Computed values

Boltzmann equation in r2SCAN+U run on Mn3Cr(PO4)4 [P-1], temperature: 300 (remark: without scattering by spins) finished: isotropically averaged lattice contribution to the thermal conductivity at 300 K (DFT+U, r2SCAN functional) = 4.37 W/m·K, r2SCAN+U BTE phonon thermal conductivity κ_ph in the direction of poorest heat conduction at 300 K = 2.88 W/m·K, r2SCAN+U Boltzmann-transport phonon thermal conductivity anisotropy factor (highest/lowest direction) at T = 300 K = 1.86
r2SCAN run on In2ZrSe3 [P21/m] finished: ΔE_f = -0.98 eV per atom
anisotropic Eliashberg theory in PBEsol run on spinel CuRh2S4 [Fd-3m] finished: T_c obtained by solving the anisotropic Eliashberg equations = 3.7 K [expt.: superconducting temperature = 4.8 K]
r2SCAN+U run on CuPO3F (copper(II) monofluorophosphate) [P-1] finished: ρ_calc = 3.36 g/cc, E_hull (compound itself excluded from the hull) = -15 meV atom⁻¹
HSE06 run on In2SbP [I-42d] finished: calculated band gap = 0.76 eV
r2SCAN run on Ti4MoN4 [I4/m] finished: ratio of the second-largest to the largest principal plasma energy = 1, fraction of incident solar radiation absorbed by a flat surface = 38 %, visible light transmittance of a film 10 nm thick = 19 %, Q_LSP (−ε′/ε″) at 633 nm = 0.01, spectral reflectance at 633 nm = 62 %, reflectivity difference ΔR between polarisations at λ = 633 nm = 6 points
r2SCAN run on La4Al3O10 [I4/mmm] finished: bulk modulus B_0 = 195 GPa
r2SCAN+rVV10 run on ScSI [Pmmn] finished: ρ_calc = 3.83 g/cc, E_hull (compound itself excluded from the hull) = -12 meV atom⁻¹, crystal binding energy relative to isolated atoms = 4.79 eV per atom
r2SCAN run on InAsTe3 [P21/c] finished: cell volume per atom = 36.8 Å³/atom
r2SCAN run on LaInO [P4/nmm], temperature: 300 finished: relative weight of four-phonon processes in the scattering of heat-conducting phonons at 300 K (r2SCAN Boltzmann transport) = 12.5 %, r2SCAN BTE mean free path Λ_50 at 50% thermal conductivity accumulation at 300 K = 3.5 nm
r2SCAN run on CuHg2AlSe4 [I-4] finished: ρ_calc = 6.64 g/cc, E_hull (compound itself excluded from the hull) = 1 meV atom⁻¹, crystal binding energy relative to isolated atoms = 2.82 eV per atom
r2SCAN run on Mg2CdZnSe4 [I-42m] finished: ρ_calc = 4.35 g/cc, E_hull (compound itself excluded from the hull) = 9 meV atom⁻¹, crystal binding energy relative to isolated atoms = 3.14 eV per atom